crystal & system & functional & remark & log10 of the rate constant of crossing the barrier in s⁻¹ (from the adsorbed state, 25 °C) & log10 of the rate constant of crossing the barrier in s⁻¹ (from the adsorbed state, 250 °C) & log10 of the rate constant of crossing the barrier in s⁻¹ (from the adsorbed state, 600 °C) \\
\hline
Si(100)-(2×1):H with one H per dimer atom & etch step (*Si)2(*SiH)SiF + HF(g) + H2O(g) → (*Si)2SiF2 + *SiH2 + H2O(g) (HF breaking the Si-Si dimer bond, with H2O as the proton's relay; biaxially strained by -2%), cell area 1.14 nm² & transition-state theory on r2SCAN+rVV10 & this method missed its lab check on barriers & -5.8 & 1.4 & 5.1 \\